DFT results

Task: estimate the transition-state theory on r²SCAN+rVV10 result for the reaction O-H* + HfCp(NMe2)3 → O-Hf(C5H5)(NMe2)2* + HNMe2 (HfCp(NMe2)3 = (cyclopentadienyl)tris(dimethylamido)hafnium) at a full inhibitor layer of trimethoxy(phenyl)silane (bound by SiPh(OMe)3 + H* → SiC8H11O2* + CH4O; 2.1 per nm²), less one molecule per cell, on OH-terminated amorphous SiO2 (4.1 OH nm⁻²) (cell footprint 1.45 nm², gas pressure set to 10 Pa) (remark: not checked against measurements; one patch of a glass that a learned potential made; the reference layer relaxed to a lower form; the slab has a lower form; with estimated vibrations).
Answer: lg(r_net / s⁻¹) per site, competing pathways excluded, T = 150 °C 4.1, lg(r_net / s⁻¹) per site, competing pathways excluded, T = 250 °C 3.9 and lg(r_net / s⁻¹) per site, competing pathways excluded, T = 350 °C 3.2

Q: What does transition-state theory on rev-vdW-DF2//r²SCAN+rVV10 give for the reaction [C2H5S]* + HfCp(NMe2)3 → NMe2* + [C2H5S]Hf(C5H5)(NMe2)2 (HfCp(NMe2)3 = (cyclopentadienyl)tris(dimethylamido)hafnium) at a full inhibitor layer of ethanethiol (bound by EtSH → C2H5S* + ½ H2; 6.1 per nm²) on clean (111) facet of Cu (cell footprint 1.48 nm², gas pressure set to 10 Pa) (remark: not checked against measurements; a higher saddle may lie on the way; a surface atom is drawn up, over an unknown barrier; an inhibitor lifts off the surface, over an unknown barrier; an unconfirmed saddle; the separated products may be too high; with estimated vibrations)?
A: The lg(r_net / s⁻¹) per site, competing pathways excluded, T = 150 °C is -31.0, the lg(r_net / s⁻¹) per site, competing pathways excluded, T = 250 °C is -26.1 and the lg(r_net / s⁻¹) per site, competing pathways excluded, T = 350 °C is -22.8.